rev-vdW-DF2 predicts that one manganese atom replacing a host atom in the outermost atomic plane of the stepped (321) face of molybdenum (remark: this method missed its lab check on pure metals) has a ΔE_subst with atomic Mn(g) as source and Mo(s) as sink of -4.00 eV.

RPBE on rescaled rev-vdW-DF2 geometries gives Ru(0001) with one Ru atom 4.2 Å below the surface replaced by Si (remark: the same calculation in rev-vdW-DF2 missed its lab check on pure metals) a Si-for-Ru substitution energy vs. solid silicon and ruthenium of -0.34 eV.

rev-vdW-DF2 gives Sn in place of one Rh atom 4.3 Å below the Rh(111) surface (remark: this method missed its lab check on pure metals) a substitution energy E_sub (Sn from solid α-Sn, Rh to solid Rh) of -0.41 eV.

RPBE on rescaled rev-vdW-DF2 geometries gives substitutional B on the Si site 2.8 Å below the Si/Ti-terminated C54-TiSi2(131) surface (a < b < c setting) (remark: the same calculation in rev-vdW-DF2 missed its lab check on pure metals) a reaction energy of B-for-Si substitution by BH3 gas, with 3/2 H2(g) and solid Si as by-products of 0.65 eV and a ΔE_seg (this site minus the equivalent site at 4.6 Å depth) of -0.21 eV.

r2SCAN+rVV10 on rescaled rev-vdW-DF2 geometries gives the P_Ni defect 2.1 Å beneath the Al/Ni-terminated (110) surface of NiAl (remark: the same calculation in rev-vdW-DF2 missed its lab check on pure metals) a P_Ni defect formation energy with chemical potentials from gas-phase PH3 minus 3/2 H2 for P and the ferromagnetic elemental solid for Ni of 1.55 eV and a ΔE_seg (this site minus the equivalent site at 4.2 Å depth) of -0.69 eV.

rev-vdW-DF2 predicts that Ir(111) with one Ir atom 2.2 Å below the surface replaced by Zn (remark: this method missed its lab check on pure metals) has a Zn-for-Ir substitution energy vs. solid zinc and iridium of -0.20 eV and a ΔE_seg (this site minus the equivalent site at 4.4 Å depth) of -0.39 eV.

RPBE on rescaled rev-vdW-DF2 geometries predicts that Ga_Mo defect at a depth of 2.3 Å in Mo/Si-terminated tetragonal MoSi2(110) (remark: the same calculation in rev-vdW-DF2 missed its lab check on pure metals) has a reaction energy of Ga-for-Mo substitution by GaH3 gas, with 3/2 H2(g) and solid Mo as by-products of 2.37 eV and a ΔE_seg (this site minus the equivalent site at 4.6 Å depth) of -0.57 eV.

r2SCAN+rVV10 on rescaled rev-vdW-DF2 geometries predicts that a single I_Si defect in the first atomic layer of Ni/Si-terminated NiSi(111) (I relaxes to an off-site position, axes chosen so that b < a < c) (remark: the same calculation in rev-vdW-DF2 missed its lab check on pure metals) has an I_Si defect formation energy with chemical potentials fixed by gas-phase HI minus ½ H2 for I and the elemental solid for Si of -0.48 eV and a ΔE_seg (this site minus the equivalent site at 4.9 Å depth) of -4.24 eV.

RPBE on rescaled rev-vdW-DF2 geometries gives a single Ga_Ru defect in the first atomic layer of Al/Ru-terminated RuAl(110) (remark: the same calculation in rev-vdW-DF2 missed its lab check on pure metals) a reaction energy of Ga-for-Ru substitution by GaH3 gas, with 3/2 H2(g) and solid Ru as by-products of -2.00 eV and a ΔE_seg (this site minus the equivalent site at 4.2 Å depth) of -1.44 eV.

RPBE on rescaled rev-vdW-DF2 geometries gives W(110) with one W atom 2.2 Å below the surface replaced by O (optimized geometry has O off its nominal site) (remark: the same calculation in rev-vdW-DF2 missed its lab check on pure metals) a substitutional formation energy E_f (μ_O from gaseous H2O minus H2, μ_W from bulk solid W) of 3.52 eV and a ΔE_seg (this site minus the equivalent site at 4.4 Å depth) of -0.08 eV.

rev-vdW-DF2 gives the CoSi(100) slab with one C atom substituted at the Co site 4.3 Å below its Co/Si-terminated surface (optimized geometry has C off its nominal site) (remark: this method missed its lab check on pure metals; the clean slab may be magnetic; run without spin, though it may be magnetic) a C-for-Co replacement energy (reservoirs: gaseous CH4 minus 2 H2, ferromagnetic bulk Co) of 5.44 eV.